First-principles data

According to r2SCAN+D4, a chlorine-on-fluorine substitution (Cl_{F}) (site 1 of 3) in monoclinic CuZnF₅ (space group C2/c) (1 in every 20 substituted) (remark: not the ground state) has a calculated widest band gap in the vicinity of the Fermi level of 3.397 eV and a calculated HOMO-LUMO gap of 0.275 eV.